Calculated properties

| compound | space group | system | method | γ_surf [J/m2] |
|---|---|---|---|---|
| GaMoO4 | I41md, No. 109 | (110) facet, terminated by a half layer of O, with a half layer of O, GaMo, 2 O, 2 O and GaMo beneath | r2SCAN+U | 1.23 |
| Al2SbP | I-42d, No. 122 | (101) facet, terminated by a half layer of Al, with Sb beneath | r2SCAN+rVV10 | 1.20 |
| YCr2SiC | Cmcm | (112) surface, ending in Cr over Si | r²SCAN | 1.66 |
| Ba7Al(BO3)6 | R-3 | (11-20) surface, ending in half a plane of O over Ba | r²SCAN | 0.82 |
| Sr2Pb2EuCu3O8 | P4/mmm, No. 123 | (101) facet, terminated by a half layer of Eu, with PbO beneath | r²SCAN | 0.92 |
| La2Y2Sn2O | I4/mmm, No. 139 | (001) facet, La-terminated, with Sn beneath | r²SCAN | 0.69 |
| CuSiF6·4H2O | P21/c, No. 14 | (010) facet, H-terminated, with H and O beneath | r2SCAN+rVV10 | 0.31 |
| MoO3 | Cmcm | (010) surface, ending in 2 O over Mo | r²SCAN | 0.39 |
| Ba2LaGeSe5 | Cmc21 | (100) surface, ending in Ba2LaGeSe5 over Ba2LaGeSe5 | r2SCAN+rVV10 | 0.86 |
| BiCuPdS3 | P212121 | (010) surface, ending in BiCuPdS3 over BiCuPdS3, pattern: 1 of 2 that end so | r²SCAN | 0.66 |
| CuMoO4-III | - | (111) facet, terminated by 2 O, with O beneath | r²SCAN | 0.40 |
| Ti7NbN8 | Fm-3m, No. 225 | (110) facet, terminated by a half layer of Ti4N4, with Ti3NbN4 beneath | r²SCAN | 2.89 |